Simulation summary

Calculations on TiCrPd14 [No. 123] with DFT-r2SCAN yield a dNN(Ti–Pd) of 2.71 Å, a closest Pd–Pd contact distance of 2.72 Å and a dNN(Cr–Pd) of 2.73 Å.

Calculations on AgCrZrS4 [No. 11] with DFT-r2SCAN yield a dNN(Cr–S) of 2.39 Å, a dNN(Zr–S) of 2.54 Å and a dNN(Ag–S) of 2.59 Å.

With DFT-r2SCAN, we obtain for Ta3Zn2N [P4132] a dNN(Ta–N) of 2.17 Å and a closest Zn–Zn contact distance of 2.57 Å.

Calculations on PdPt2Al2 [No. 127] with DFT-r2SCAN yield a dNN(Pt–Al) of 2.51 Å and a closest Pd–Pd contact distance of 2.79 Å.

With DFT-r2SCAN, we obtain for RbMgGaF6 [No. 74] a dNN(Ga–F) of 1.87 Å, a dNN(Mg–F) of 1.94 Å and a dNN(Rb–F) of 2.90 Å.

Calculations on Zr2Ti4N3S3 [C2/c] with DFT-r2SCAN yield a dNN(Ti–N) of 2.11 Å, a dNN(Zr–N) of 2.21 Å and a dNN(Ti–S) of 2.56 Å.

With r2SCAN+rVV10, we obtain for FrYbS2 [R-3m] a dNN(Yb–S) of 2.73 Å and a dNN(Fr–S) of 3.52 Å.

Calculations on La3Ag2Ga [No. 123] with DFT-r2SCAN yield a dNN(La–Ga) of 3.25 Å and a dNN(La–Ag) of 3.29 Å.